Calculated properties

zinc-blende GaAs [F-43m], Ga on As's site, charge +1, spin 3/2, about Td symmetry, nucleus: Ga with 4 As at 2.45 to 2.46 Å, 4.72 Å from the atom with the most spin, mean of 12 alike / PBEsol on HSE06 geometries (remark: the ground state is unsure) / net unpaired spin inside the atomic Voronoi polyhedron: 0.000 electrons
amorphous Ga-Zn oxide (Ga:Zn = 1:5), O vacancy (charge +1; the missing O was bonded to 5 Zn; nearest metals Zn at 2.2 Å, Zn at 2.2 Å, Zn at 2.3 Å, Zn at 2.4 Å and Zn at 2.7 Å) / HSE06 (remark: not checked against measurements; a learned potential made the glass; it may ionize in a larger cell) / E(q) − [E(q+1) + E(q−1)]/2 (positive means charge state q is never stable): 0.34 eV
non-crystalline In–Ga–Zn oxide with [In]:[Ga]:[Zn] = 2:1:2, In atom (bonded to 5 O and 1 H; to 5 O without the defect; 2.44 Å from the defect) at interstitial H (charge -1; as H on metal; nearest metals Zn at 1.7 Å, In at 1.8 Å, In at 2.4 Å, In at 3.1 Å and Zn at 3.6 Å) / r2SCAN (remark: such values missed their lab check, which had only other elements; a learned potential made the glass; usually not the lowest form at this charge) / ¹¹⁵In NQCC (C_Q): -144 MHz / EFG asymmetry parameter η: 0.84
diamond cubic silicon, yttrium in an interstitial position, charge +1, spin 1, about C3v symmetry, nucleus: Si with 4 Si at 2.31 to 2.55 Å and 1 Y at 2.57 Å, 2.57 Å from the atom with the most spin, mean of 3 alike / r²SCAN on HSE06 geometries (remark: the ground state is unsure) / net unpaired spin inside the atomic Voronoi polyhedron: 0.043 electrons
Si2H6 adsorbed on TiN(111) with a full monolayer of O at the next N lattice sites and 1/3 ML H bonded to the O, coverage 1.08 per nm², intact / rev-vdW-DF2 (remark: not checked against measurements; an idealized termination) / adsorption energy E_ads (negative = exothermic): -0.39 eV
NH2/H-terminated AlN(10-10) (one NH2 on each surface Al, one H on each surface N), band of the antisymmetric N-H stretch of weakly hydrogen-bonded NH2 bonded to Al (6 modes per cell) at the reacting site before the step N-H* + HfCl4 → N-HfCl3* + HCl, 0.9 nm² cell / r²SCAN+rVV10 (remark: rough for a hydrogen-bonded group) / fundamental frequency in the Morse oscillator model: 3395 cm⁻¹
near-interfacial V_O defect with one F atom added, a-Al2O3 on a-InGaZn4O7, 0.4 Å into the amorphous Al2O3 from interface 2 / HSE06 (remark: one site in one model; not checked against measurements) / binding energy E_b referenced to an isolated F atom, positive for a bound state, with the defect charge unchanged at +1: 6.52 eV
gas-phase dissociative electron attachment e⁻ + TeMeCl → TeCl⁻ + CH3 / PBE0-D3(BJ)//ωB97X-D3(BJ) (remark: not checked against measurements) / 0 K thermochemical threshold energy: -0.04 eV
AgCl (100) surface, reaction Ag* + Cl* + Hacac(g) → Ag(acac)* + HCl(g) at a top Ag atom (originally bonded to 4 Cl), 1.81 nm² cell / HSE06-D3(BJ)//r²SCAN+rVV10 (remark: not checked against measurements; the whole slab distorted, so it may not be the real surface) / reaction energy of the ligand's uptake: 0.98 eV
gas-phase dissociation BH3(py) → BH2(py) + H, py: pyridine / CCSD(T)//ωB97X-D3(BJ) (remark: not checked against measurements) / 0 K bond dissociation energy: 3.02 eV
reaction RuCl2(CO)3(g) + 2/3 SiH3CH3(g) → Ru(s) + 2/3 SiCl3CH3(g) + 3 CO(g) + H2(g) / rev-vdW-DF2 (remark: this method missed its lab check, putting depositions too far uphill) / reaction energy (electronic): 0.48 eV / thermodynamic driving force as ΔG of reaction at 200 °C, each gas at 1 bar: -1.54 eV / thermodynamic driving force as ΔG of reaction at 300 °C, each gas at 1 bar: -1.92 eV / thermodynamic driving force as ΔG of reaction at 400 °C, each gas at 1 bar: -2.30 eV
bare Mo(110), surface Mo atom (bonded to H and 10 Mo; level with the adsorbate-free surface's top heavy atom; one of 2 alike) beside the adsorbed product of the step Me* → CH2* + H* (earlier: Me is adsorbed alone), coverage 0.89 per nm² / PBEsol ΔSCF on r²SCAN+rVV10 geometries (remark: the product may have lower forms) / Mo 3d5/2 core-level binding energy relative to E_F (calibrated against one experimental peak): 227.72 eV / Mo 3d5/2 relative binding energy (substrate line set to zero): -0.18 eV